First-principles data

We ran r2SCAN on PdCuSb2 [P-3m1, No. 164] and found that its enthalpy of formation is -0.21 eV atom⁻¹.
When YNi2IrB [P4/mmm, No. 123] is calculated with r2SCAN, the enthalpy of formation is -0.52 eV atom⁻¹.
When Tl2U3NpO12 [R-3m, No. 166] is calculated with r2SCAN+U, the U 5f PDOS per atom integrated over occupied states is 2.4, the U 5f-band center vs. VBM (occupied states) is -2.66 eV, the Np 6d PDOS per atom integrated over occupied states is 1.3, the Np 6d-band center vs. VBM (occupied states) is -3.72 eV, the Np 5f PDOS per atom integrated over occupied states is 3.7 and the Np 5f-band center vs. VBM (occupied states) is -0.74 eV.
When Co2TiIn [P4/mmm, No. 123] is calculated with r2SCAN, the ratio of absorption cross-section to particle volume for a small sphere suspended in water at wavelengths of 400 to 700 nm is 8.8 μm²/μm³ and the ratio of absorption cross-section to particle volume for a small sphere suspended in water at wavelengths of 700 to 1350 nm is 3.7 μm²/μm³.
When SrCaMgSbAs [Cmc21] is calculated with r2SCAN+rVV10, the computed electronic band gap is 1.29 eV.
When TiPd2Au6 [C2/m] is calculated with r2SCAN, the real part of the dielectric constant at a wavelength of 633 nm is -6.3 and the optical dielectric constant (imaginary part, 633 nm) is 42.
When BaScGe [P4/nmm, No. 129] is calculated with r2SCAN, the mean atoms-in-molecules (AIM) basin volume for Ba is 33.1 Å³, the mean atoms-in-molecules (AIM) basin volume for Sc is 13.8 Å³ and the mean atoms-in-molecules (AIM) basin volume for Ge is 42.2 Å³.
We ran HSE06 on Na2B2Se7 [C2/c, No. 15] and found that its computed electronic band gap is 2.48 eV.
When Au2ZrAl [Fm-3m, No. 225] is calculated with r2SCAN, the dNN(Au–Al) is 2.86 angstrom and the dNN(Au–Zr) is 2.86 angstrom.
When Fr2LaInCl6 [Fm-3m, No. 225] is calculated with r2SCAN+rVV10, the volume is 38.0 Å³ per atom.
We ran r2SCAN on Fe2Co2Al7 [C2/m, No. 12] and found that its magnetization is 0.40 T and its spin polarization at the Fermi level is 22 %.
When CeCr(PO4)2 [P-3, No. 147] is calculated with r2SCAN+U, the elastic constant C15 is -2.6 GPa.
When K2U2ZrSe6 [C2/m, No. 12] is calculated with r2SCAN+rVV10, the volume is 30.6 Å³ per atom.
We ran r2SCAN on SrTiAsF [P4/nmm] and found that its elastic constant C11 is 117 GPa, its elastic constant C12 is 48.7 GPa, its elastic constant C13 is 43.3 GPa, its elastic constant C33 is 100 GPa, its elastic constant C44 is 41.4 GPa and its elastic constant C66 is 43.1 GPa.
When Cs3Ca2USe6 [C2/m, No. 12] is calculated with r2SCAN+rVV10, the electron DOS effective mass is 7.5 m_e, the Nc at 300 K is 5.2e+20 cm⁻³, the splitting between the lowest CB and the next like-spin CB is 0.00 eV, the hole density-of-states effective mass is 21 m_e, the effective density of states in the valence band at 300 K is 2.4e+21 cm⁻³ and the separation of the two highest valence bands in the VBM spin channel is 0.26 eV.
When La2Zn5Al [Cmcm, No. 63] is calculated with r2SCAN, the La 5d partial density of states at the Fermi level per eV per La atom is 1.00, the La 4f partial density of states at the Fermi level per eV per La atom is 0.10, the Zn 3d partial density of states at the Fermi level per eV per Zn atom is 0.009 and the Al 3p partial density of states at the Fermi level per eV per Al atom is 0.67.
We ran r2SCAN+rVV10 shifted to the HSE06 gap on AgSn2TeS3 [R-3m, No. 166] and found that its refractive index in the long-wavelength limit is 3.05, its high-frequency relative permittivity is 9.31, its real refractive index (589 nm) is 3.42, its long-wavelength birefringence is 0.116, its birefringence at 589 nm is 0.002 and its direct absorption onset at α = 1 μm⁻¹ is 1.33 eV.
We ran r2SCAN on silver zinc phosphate [I-4, No. 82] and found that its electron DOS effective mass is 0.44 m_e, its Nc at 300 K is 7.4e+18 cm⁻³, its effective mass (holes) is 5.4 m_e, its hole density-of-states effective mass is 17 m_e, its effective density of states in the valence band at 300 K is 1.7e+21 cm⁻³ and its energy spacing of the two uppermost valence bands is 0.33 eV.
We ran r2SCAN on CrFe4Pd [F-43m, No. 216] and found that its elastic constant C11 is 232 GPa, its elastic constant C12 is 103 GPa and its elastic constant C44 is 112 GPa.
We ran r2SCAN on UNi2Al3 [P6/mmm, No. 191] and found that its worst-axis resistivity scaling figure of merit ρ0 × λ is 31.2 ×10⁻¹⁶ Ω m².
We ran r2SCAN shifted to the HSE06 gap on Ce2AsON [P3m1] and found that its refractive index at 589 nm (E ⊥ c) is 3.68 and its refractive index along the c axis at 589 nm is 3.82.
When Ca2SnMoO6 [P21/c, No. 14] is calculated with r2SCAN, the elastic constant C46 is 0.9 GPa.
When Rb3Tl2Br5 [C2/m, No. 12] is calculated with r2SCAN+rVV10 shifted to the HSE06 gap, the refractive index in the long-wavelength limit is 1.83, the high-frequency relative permittivity is 3.33, the real refractive index (589 nm) is 1.88, the long-wavelength birefringence is 0.017, the birefringence at 589 nm is 0.023 and the Abbe value is 21.
When Ca3Mg7Ag4 [C2/m, No. 12] is calculated with r2SCAN, the modulus of rigidity is 13.6 GPa, the modulus of elasticity in tension is 36.9 GPa, the Poisson ratio (ν) is 0.36, the D_calc is 3.60 g/cm3, the incompressibility K is 41.8 GPa and the universal elastic anisotropy (AU) is 4.6.